Al5GaP6 (P31m), +0.8% biaxial strain in the (0001) plane; r2SCAN+D3(BJ)-ATM; strain energy 1.686 meV/atom; avg. in-plane stress (+ = tension) 1.639 GPa
AuCoIn4 (R-3m), +2.4% equibiaxial strain in (10-10); CHGNet 0.3.0 (machine-learned potential) (remark: doubtful: it relaxed to a cell whose proportions differ from the given one's by over 8%); strain energy 1.636 meV/atom; avg. in-plane stress (+ = tension) 0.538 GPa
WFe (Cmmm), -3.6% biaxial strain in the (001) plane, other dimensions held; EAM (force field); strain energy 75.93 meV/atom; avg. in-plane stress (+ = tension) -25.76 GPa
HgTe2Zn (R3m), +3% equibiaxial strain in (0001); PBEsol; strain energy 13.41 meV/atom; avg. in-plane stress (+ = tension) 2.265 GPa
Ga2Hg2Mn (Fmmm), -1.2% equibiaxial strain in (001); MACE-MPA-0 (machine-learned potential) (remark: not the ground state); strain energy 2.288 meV/atom; avg. in-plane stress (+ = tension) -1.450 GPa
Al4Co3Ni (R3), uniaxial strain ∥ [11-20]: -1.5%; MEAM (force field); strain energy -5.859 meV/atom; uniaxial stress σ (positive in tension) -0.132 GPa
Ga2SiTe (P3m1), +2% equibiaxial strain in (0001); PBE+D3(BJ); strain energy 8.269 meV/atom; avg. in-plane stress (+ = tension) 2.512 GPa
CoAl7 (P2/m), +3% biaxial strain in the (001) plane, other dimensions held; PET-OMAD-S (machine-learned potential); strain energy 17.52 meV/atom; avg. in-plane stress (+ = tension) 5.708 GPa
C4NbTi3 (Pmmm), -2.4% equibiaxial strain in (001); GFN1-xTB (tight binding); strain energy 17.87 meV/atom; avg. in-plane stress (+ = tension) -13.32 GPa
SnGeSi14 (P-42m), +3% uniaxial strain along [001]; r2SCAN; strain energy 7.581 meV/atom; uniaxial stress σ (positive in tension) 3.906 GPa
GeO4Sn (Pnc2), -1.5% equibiaxial strain in (001); PET-MAD-S 1.6+D3(BJ) (machine-learned potential); strain energy 6.042 meV/atom; avg. in-plane stress (+ = tension) -6.189 GPa
CN4Zr5 (C2/m), +3% equibiaxial strain in (001); PBEsol (remark: doubtful); strain energy 34.38 meV/atom
AlInN4Sc2 (P4/mmm), uniaxial strain ∥ [001]: -1%; PBEsol; strain energy 1.039 meV/atom; uniaxial stress σ (positive in tension) -2.928 GPa
MoWO6 (P4mm), +1.5% biaxial strain in the (001) plane; PET-MAD-S 1.6 (machine-learned potential); strain energy 7.209 meV/atom; avg. in-plane stress (+ = tension) 5.479 GPa
MoS2, two-dimensional crystal, +0.8% in-plane biaxial strain; REBO (force field); strain energy 2.283 meV/atom; mean normal membrane stress (tension positive) 1.555 N/m
Fe2O3 (R-3c), uniaxial strain ∥ [11-20]: -1%; CHGNet 0.3.0 (machine-learned potential); strain energy 0.499 meV/atom; uniaxial stress σ (positive in tension) -1.481 GPa
Ge3Sn (P-4m2), +1% equibiaxial strain in (100); GFN1-xTB (tight binding); strain energy 1.776 meV/atom; avg. in-plane stress (+ = tension) 1.046 GPa
CuMgSe2 (P3m1), under +1.5% shear between [11-20] and [0001]; PW91 (remark: doubtful: it includes the strain energy of another functional's geometry); strain energy 0.125 meV/atom
Al6CoNi5 (P2/m), (001)-plane biaxial strain: -2.4%, cell clamped out of plane; MACE-MPA-0 (machine-learned potential); strain energy 18.70 meV/atom; avg. in-plane stress (+ = tension) -11.17 GPa
hexagonal-diamond Ge (P63/mmc), +3.6% equibiaxial strain in (0001); LAK; strain energy 29.51 meV/atom; avg. in-plane stress (+ = tension) 4.976 GPa
BaTe2 (I4/mcm), +2% biaxial strain in the (001) plane, other dimensions held; PET-OMAD-S (machine-learned potential); strain energy 6.801 meV/atom; avg. in-plane stress (+ = tension) 1.383 GPa
cubic KO3Ta, -2% equibiaxial strain in (001); PBEsol; strain energy 17.13 meV/atom; avg. in-plane stress (+ = tension) -11.36 GPa
SnSi2Ge3 (I-4m2), +3% biaxial strain in the (001) plane; GFN1-xTB (tight binding); strain energy 12.64 meV/atom; avg. in-plane stress (+ = tension) 2.678 GPa
MgO4Zn3 (Amm2), uniaxial strain ∥ [010]: -2%; PBE; strain energy 2.000 meV/atom; uniaxial stress σ (positive in tension) -2.180 GPa
MnO3Zn (R32), -3% equibiaxial strain in (0001); PET-OMat-S (machine-learned potential); strain energy 18.86 meV/atom; avg. in-plane stress (+ = tension) -10.15 GPa
Na3As-type AsRb3 (P63/mmc), -1% equibiaxial strain in (0001); PBE+D4; strain energy 0.669 meV/atom; avg. in-plane stress (+ = tension) -0.271 GPa
CdHg5Te6 (P31m), under +0.75% shear between [1-100] and [0001]; MACE-MPA-0 (machine-learned potential); strain energy 0.073 meV/atom; shear stress component 0.084 GPa
cubic O3W, -0.8% equibiaxial strain in (110); PET-OMat-S (machine-learned potential); strain energy 2.417 meV/atom; avg. in-plane stress (+ = tension) -3.429 GPa
Hf4Ni7Ge6 (Im-3m), +4.5% biaxial strain in the (001) plane, other dimensions held; r2SCAN (remark: doubtful); strain energy 60.09 meV/atom
GeSi2O6 (C2), +1% uniaxial strain along [010]; rigid-ion Morse (force field); strain energy 0.267 meV/atom; uniaxial stress σ (positive in tension) 0.620 GPa
Li2HCl (R-3m), +3% uniaxial strain along [1-100], other dimensions held; PBEsol; strain energy 2.260 meV/atom; uniaxial stress σ (positive in tension) 1.827 GPa
Al2BiLaO6 (R32), -4.5% equibiaxial strain in (0001); PBE+D4; strain energy 65.99 meV/atom; avg. in-plane stress (+ = tension) -22.87 GPa